Hf1 S1 Te3 W1, 2D sheet
functional: PBE
remark: doubtful
work function: 4.8 eV

Cd1 Li1 (R3̄m, #166), (101̄0) surface plane, film thickness 6.1 Å
functional: PBEsol
work function: 3.6 eV